WO₂(SeO₃) [P2₁/m] was studied in r2SCAN+D4, where its static dielectric constant equals 18.8.
HfTaO₃N [P2₁] was studied in HSE06, where its static dielectric constant equals 19.5.